Within DFT-PBE, Ti2TaNi2PdGe3 (Amm2) (+1.5% biaxial strain in the (001) plane) (remark: doubtful: the average over energy may be far from the value at the Fermi level itself, and can even change the other way) is found to have an electronic density of states near the Fermi level (within about 0.2 eV) of 0.540 states/eV per atom. MnPdNi2 (R3m) was studied in DFT (LDA) (remark: not the ground state), where its electronic density of states near the Fermi level (within about 0.2 eV) equals 1.577 states/eV per atom, its mean carrier speed at the Fermi energy equals 2.433 10⁵ m/s, its spin polarization near EF equals -6.59 % and its maximum local spin moment equals 0.317 μB.